DFT results

KCuInS3 (Imm2) by TPSS => calculated band gap 0.00 eV